Calculated properties

Mg6HgO7 (Immm); HSE06; theoretical Eg^dir 3.216 eV
monoclinic C2 Cd1 N2 Se2 (C2/c); WC; theoretical Eg^dir 2.367 eV
tetragonal N3 O4 Si2 Y3 (I4̄m2), at the lattice parameters of La₃Si₂N₃O₄; HISS+SOC; theoretical Eg^dir 3.865 eV
hexagonal H1 I1 S1 Sr1 (P6₃mc), at the lattice parameters of SrHSBr; HSE06; theoretical Eg^dir 5.143 eV